DFT results

titanium nitride (Fm-3m, no. 225), Pt substituting for Ti at the cation-centred (111) coherent twin boundary; PBEsol on r2SCAN geometries (remark: not checked against measurements; the reference site may not be converged; a lower structure may be missing); segregation energy (on the site nearest the fault plane, negative if bound): -0.955 eV
Nb (Im-3m), Ca on Nb's site at the coherent twin boundary on (112), after sliding sideways from the ideal structure; RPBE on r2SCAN geometries (remark: not checked against measurements; the reference site may not be converged); segregation energy (on the site nearest the fault plane, negative if bound): -0.220 eV
gallium nitride (P6<sub>3</sub>mc, no. 186), O replacing N at the I<sub>1</sub> fault, (0001) plane,, charge state +1; PBEsol on r2SCAN geometries (remark: not checked against measurements); segregation energy (on the site nearest the fault plane, negative if bound, from the side of the polar fault on which the guest's energy is lower): 0.079 eV; segregation energy (on the lowest site near the fault, negative if bound, from the side of the polar fault on which the guest's energy is lower): 0.002 eV
BN (F-43m), Se on N's site at the intrinsic stacking fault on (111), charge +1; PBEsol on r2SCAN geometries (remark: not checked against measurements); segregation energy (on the site nearest the fault plane, negative if bound, from the side of the polar fault on which the guest's energy is lower): -0.170 eV; segregation energy (on the lowest site near the fault, negative if bound, from the side of the polar fault on which the guest's energy is lower): -0.185 eV
zinc oxide (P6<sub>3</sub>mc, no. 186), O-site F at the (11-20) prism-plane stacking fault, R = 1/2[1-101], q = +1; HSE06 on r2SCAN geometries (remark: not checked against measurements); segregation energy (on the site nearest the fault plane, negative if bound): -0.320 eV
aluminum nitride (F-43m, no. 216), Mn substituting for Al at an intrinsic stacking fault (ISF) on (111), charge state -1; HSE06 on r2SCAN geometries (remark: not checked against measurements); segregation energy (on the site nearest the fault plane, negative if bound, from the side of the polar fault on which the guest's energy is lower): 0.420 eV; segregation energy (on the lowest site near the fault, negative if bound, from the side of the polar fault on which the guest's energy is lower): -0.023 eV
O_Ta defect at a depth of 0.9 Å in N-terminated ε-TaN(10-11), O displaced from the lattice site after relaxation; BEEF-vdW on rescaled rev-vdW-DF2 geometries (remark: the same calculation in rev-vdW-DF2 missed its lab check on pure metals; a host atom moved far off its site; metastable, as the impurity lies over 1 eV lower away from the site; reference state: metastable, as the impurity lies over 1 eV lower away from the site); segregation energy (from the like site 3.3 Å deep, negative if this site is favored): -1.95 eV
Pt (Fm-3m), Hf on Pt's site at the intrinsic stacking fault on (111); DFT-r2SCAN (remark: not checked against measurements); segregation energy (on the site nearest the fault plane, negative if bound): -0.123 eV; segregation energy (on the lowest site near the fault, negative if bound): -0.130 eV
Al in place of one Si atom 3.1 Å below the Ni-terminated δ-Ni2Si(100) surface, axes b < a < c; r2SCAN+rVV10 on rescaled rev-vdW-DF2 geometries (remark: the same calculation in rev-vdW-DF2 missed its lab check on pure metals); segregation energy (from the like site 3.5 Å deep, negative if this site is favored): 0.10 eV
indium phosphide (F-43m, no. 216), Fe substituting for In at the (110) antiphase boundary, after a lateral shift from the ideal structure, charge state 0; DFT-r2SCAN (remark: not checked against measurements; an electronic state is unsure; the reference site may not be converged; a structure wasn't relaxed in its final electronic state); segregation energy (on the site nearest the fault plane, negative if bound): 0.070 eV; segregation energy (on the lowest site near the fault, negative if bound): -0.039 eV
carbon (Fd-3m, no. 227), Bi substituting for C at an intrinsic stacking fault (ISF) on (111), charge state +1; HSE06 on r2SCAN geometries (VASP) (remark: not checked against measurements); segregation energy (on the site nearest the fault plane, negative if bound): -0.866 eV
W (Im-3m), Be on W's site at the top of the slip by 1/2[11-1] on (112); DFT-r2SCAN (remark: not checked against measurements; the reference site may not be converged); segregation energy (on the site nearest the fault plane, negative if bound): -1.034 eV
ruthenium (Fm-3m, no. 225), Mo substituting for Ru at an intrinsic stacking fault (ISF) on (111); PBEsol on rescaled r2SCAN geometries (VASP) (remark: not checked against measurements); segregation energy (on the site nearest the fault plane, negative if bound): -0.010 eV; segregation energy (on the lowest site near the fault, negative if bound): -0.013 eV
Cu (Fm-3m), Zr on Cu's site at the top of the slip by 1/2[1-10] on (110); RPBE on r2SCAN geometries (remark: not checked against measurements; the reference site may not be converged); segregation energy (on the site nearest the fault plane, negative if bound): -0.265 eV
zinc telluride (F-43m, no. 216), Li substituting for Zn at an intrinsic stacking fault (ISF) on (111), charge state -1; DFT-r2SCAN (remark: not checked against measurements); segregation energy (on the site nearest the fault plane, negative if bound, from the side of the polar fault on which the guest's energy is lower): 0.000 eV
SiC (P63mc), In on Si's site at the stacking fault (4,1) on (0001), 4H polytype, Zhdanov numbers counted towards the Si face, charge -1; HSE06 on r2SCAN geometries (VASP) (remark: not checked against measurements; uncertain by about 0.005 eV from the potential step across the fault); segregation energy (on the site nearest the fault plane, negative if bound, from the bulk's hexagonal site, from the side of the polar fault on which the guest's energy is lower): 0.023 eV; segregation energy (on the lowest site near the fault, negative if bound, from the bulk's hexagonal site, from the side of the polar fault on which the guest's energy is lower): -0.074 eV
indium nitride (P6<sub>3</sub>mc, no. 186), Ge replacing N at the I<sub>1</sub> fault, (0001) plane,, charge state -1; DFT-r2SCAN (remark: not checked against measurements); segregation energy (on the site nearest the fault plane, negative if bound, from the side of the polar fault on which the guest's energy is lower): -0.084 eV
molybdenum (Im-3m, no. 229), Y replacing Mo at the coherent twin interface with (112) twin plane; RPBE on r2SCAN geometries (remark: not checked against measurements); segregation energy (on the site nearest the fault plane, negative if bound): -0.181 eV; segregation energy (on the lowest site near the fault, negative if bound): -0.181 eV
gallium arsenide (F-43m, no. 216), Mg replacing Ga at the coherent twin interface with (111) twin plane, ortho-twin, in the -1 charge state; PBEsol on rescaled r2SCAN geometries (VASP) (remark: not checked against measurements; uncertain by about 0.005 eV from the potential step across the fault); segregation energy (on the site nearest the fault plane, negative if bound, from the side of the polar fault on which the guest's energy is lower): -0.022 eV
ZnSe (F-43m), Al on Zn's site at the coherent twin boundary on (111), a rotation twin, charge +1; PBEsol on r2SCAN geometries (remark: not checked against measurements); segregation energy (on the site nearest the fault plane, negative if bound, from the side of the polar fault on which the guest's energy is lower): 0.005 eV; segregation energy (on the lowest site near the fault, negative if bound, from the side of the polar fault on which the guest's energy is lower): -0.011 eV
Ag (Fm-3m), Cd on Ag's site at the top of the slip by 1/6[11-2] on (111); PBEsol on r2SCAN geometries (remark: not checked against measurements); segregation energy (on the site nearest the fault plane, negative if bound): -0.027 eV
one chlorine atom incorporated on the cobalt sublattice of CoSi at 3.0 Å below the Co/Si-terminated (100) face, Cl displaced from the lattice site after relaxation; BEEF-vdW on rescaled rev-vdW-DF2 geometries (remark: the same calculation in rev-vdW-DF2 missed its lab check on pure metals; reference state: metastable, as a structure with a displaced host atom lies lower); segregation energy (from the like site 4.3 Å deep, negative if this site is favored): -1.17 eV
antisite Si (Zr site, 4.3 Å deep) in Si-terminated ZrSi<sub>2</sub>(021), axes c < a < b; rev-vdW-DF2 (remark: this method missed its lab check on pure metals; reference state: metastable, as a structure with a displaced host atom lies lower); segregation energy (from the like site 4.6 Å deep, negative if this site is favored): 0.02 eV
Si (Fd-3m), interstitial Pt at the coherent twin boundary on (111), charge 0; PBEsol on rescaled r2SCAN geometries (VASP) (remark: not checked against measurements); segregation energy (on the lowest site in the fault, negative if bound): -0.195 eV
indium arsenide (F-43m, no. 216), Si substituting for In at the (110) antiphase boundary, after a lateral shift from the ideal structure, charge state +1; HSE06 on r2SCAN geometries (remark: not checked against measurements; the reference site may not be converged); segregation energy (on the site nearest the fault plane, negative if bound): -0.217 eV
Mn in place of one Ta atom 2.2 Å below the Ta(110) surface; r2SCAN+rVV10 on rescaled rev-vdW-DF2 geometries (remark: the same calculation in rev-vdW-DF2 missed its lab check on pure metals; a lower magnetic state may have been missed; reference state: a lower magnetic state may have been missed); segregation energy (from the like site 4.6 Å deep, negative if this site is favored): 0.08 eV
nickel monoaluminide (Pm-3m, no. 221), Sc substituting for Ni at the (112) antiphase boundary, displacement vector 1/2[11-1]; DFT-r2SCAN (remark: not checked against measurements; the reference site may not be converged; may be too low, as whole planes slid); segregation energy (on the site nearest the fault plane, negative if bound): -1.293 eV
antisite Si (Ir site, 0.6 Å deep) in Si-terminated IrSi(011), lattice parameters b < a < c, Si moves off the lattice site on relaxation; RPBE on rescaled rev-vdW-DF2 geometries (remark: the same calculation in rev-vdW-DF2 missed its lab check on pure metals; metastable, as the impurity lies lower away from the site; reference state: a whole plane shifted sideways, so it may depend on the slab's size); segregation energy (from the like site 3.5 Å deep, negative if this site is favored): -0.49 eV
IrAl (Pm-3m), Mg on Al's site at the antiphase boundary on (110), with a shift of 1/2[1-11], after sliding sideways from the ideal structure; DFT-r2SCAN (remark: not checked against measurements; the reference site may not be converged); segregation energy (on the site nearest the fault plane, negative if bound): 0.688 eV; segregation energy (on the lowest site near the fault, negative if bound): 0.280 eV
WSi2 (I4/mmm), In on Si's site at the stacking fault on (110), with a shift of 1/4[1-11]; PBEsol on r2SCAN geometries (remark: not checked against measurements); segregation energy (on the site nearest the fault plane, negative if bound): -0.081 eV
Ge (Fd-3m), interstitial Pt at the coherent twin boundary on (111), charge 0; PBEsol on rescaled r2SCAN geometries (VASP) (remark: not checked against measurements); segregation energy (on the lowest site in the fault, negative if bound): -0.141 eV
iridium (Fm-3m, no. 225), Sc_Ir at the unstable stacking fault along the 1/6[11-2] slip path on (111); RPBE on r2SCAN geometries (remark: not checked against measurements); segregation energy (on the site nearest the fault plane, negative if bound): -0.170 eV